Calculated properties

## ordered In0.25Al0.75P [Amm2, no. 38]
r²SCAN results
remark: without LO-TO splitting
highest-frequency Γ mode without LO–TO splitting: 435 cm-1

## Sn3C [R-3m, no. 166]
PET-OMat-S (machine-learned potential) results
remark: without LO-TO splitting
highest-frequency Γ mode without LO–TO splitting: 575 cm-1

## SrCu2SiSe2Te2 [C2, no. 5], at the lattice parameters of BaCu2SiSe2Te2
PBEsol results
remark: without LO-TO splitting
highest-frequency Γ mode without LO–TO splitting: 381 cm-1

## SrCu2SiS3Se [P1, no. 1], (001) in-plane biaxial strain of +0.8%
PBEsol results
remark: without LO-TO splitting
highest-frequency Γ mode without LO–TO splitting: 487 cm-1